We ran DFT (r2SCAN) on the (10-14) Fe9Ti2Er surface in R-3m and found that its WF is 3.73 eV. We ran DFT (r2SCAN) on the (001) AgHf surface in P4/nmm and found that its WF is 4.16 eV. When the (001) Pt5RbGe2 surface in Immm is calculated with DFT (r2SCAN), the WF is 2.92 eV. When the (201) PtCaGe surface in Pnma is calculated with DFT (r2SCAN), the WF is 3.31 eV.